In the lab, PrBr3 (P63/m) shows a formation enthalpy of -891.2 kJ/mol (298.15 K). According to r²SCAN+rVV10, PrBr3 (P63/m) has a formation energy of -2.2 eV/atom.